DFT results

KSe₂Sm (R-3m) by r2SCAN+rVV10 (remark: 4f levels left out) -> gap slope with pressure -53.5 meV/GPa, computed gap slope with log volume 2.15 eV, computed least direct gap slope with log volume 2.06 eV, hydrostatic bulk modulus 40.1 GPa
NaNd(SO4)2 (P-1) by r²SCAN (remark: 4f levels left out) -> gap slope with pressure 53.4 meV/GPa, computed gap slope with log volume -3.35 eV, computed least direct gap slope with log volume -3.87 eV, hydrostatic bulk modulus 62.8 GPa